Computed values

Formula; Symmetry; Case; Method; Poynting-vector walk-off ρ (optimal PM direction, λ = 1064 nm) [degrees]; Optical anisotropy Δn (1064 nm); Short-wavelength phase-matching limit of the SHG output [nm]
metaboric acid (HBO2); P1; wavelength: 1064; crystal optics for second-harmonic generation (r2SCAN's bands, shifted to HSE06's gap); 1.1; 0.030; 260